First-principles data

[N12] CaCuSi3 (#107): mean atomic volume = 16.0 Å3/atom
[vdW-DF2] Cd4Zn3S6Se (R3m): mean atomic volume = 25.8 Å3/atom
[DFT-PBEsol] In5GaP5As (#156) (remark: without LO-TO splitting): highest Γ-point phonon frequency = 352 1/cm
[SCAN] Pb2MnTeO6 (#225) (remark: not the ground state): total magnetic moment per atom = 0.50 μ_B/atom
[hybrid DFT (HSE06)] ordered Cd0.2Zn0.8Te0.8S0.2 (#82): theoretical lowest direct bandgap = 2.037 eV
[MS-PBEl] AlB2-type zirconium diboride: E_f = -1.03 eV atom⁻¹ [measured: formation enthalpy = -322.59 kJ/mol (298 K)]
[hybrid DFT (HSE06)] TiNbZn4 (#216): mean atomic volume = 15.0 Å3/atom
[MACE-MPA-0 (machine-learned potential)] Ba4LaNd3N4 (#107) (remark: doubtful: the cell and its end members may not have kept one structure): E_mix (ref. BaLaN and BaNdN, both P4/nmm) = 2.901 meV per atom
[SOGGA] ZnVO3 (#63): electron band mass = 1.48 m_e
[DFT (r2SCAN)] platinum monoboride (PtB) (#164): lattice parameter along the a axis = 3.092 Å, cell parameter along the c axis = 5.623 Å, volumetric mass density = 14.69 g/cc, avg. NN distance rNN = 2.082 Å [measured: PtB (P63/mmc): density = 17.253 g/cm³ (X-ray)]
[MACE-MPA-0 (machine-learned potential)] chalcopyrite MgSiAs2 (I-42d): mean atomic volume = 24.0 Å3/atom
[DFT-PBEsol] ordered Ba0.5Ca0.5SnO3 (#44): softest optical mode frequency at q = 0 (negative if unstable) = -90.97 1/cm, mean electronic dielectric constant ε∞ = 4.696, static refractive index n(0) averaged over directions = 2.167